Simulation summary

Crystal  System  Functional  Remark  Fraction of reflected electrons that keep their in-plane wavevector  Fraction of electrons reflected into another band
fcc Rh(111) roughened by a half-monolayer strip of its own atoms between two straight steps  inter-step distance around 14.0 Å, slab cross-section 75 Å²  r²SCAN  not checked against measurements  0.31  0.39
Al-terminated CsCl-type NiAl(100) roughened by a half-monolayer strip of its own atoms between two straight steps  steps about 14.3 Å apart, 82 Å² surface cell  r²SCAN  not checked against measurements  0.36  0.09
MnP-type NiSi(010) + 1 adsorbed Ti atom per cell  slab cell with in-plane area A = 114 Å^2  r²SCAN  not checked against measurements  0.50  0.50
silicon-terminated (100) face of fluorite-structured CoSi₂ with 8.0 oxygen atoms per square nanometer added at random and subsequently annealed  average of 2 samples, 113 Å² surface supercell  r²SCAN  not checked against measurements; the bare face reconstructs in this cell  0.34  0.52
hcp Ru(10-11) roughened by a half-monolayer strip of its own atoms between two straight steps  cut with its top layer 0.34 Å above the next, steps about 14.6 Å apart, 79 Å² surface cell  r²SCAN  not checked against measurements  0.29  0.53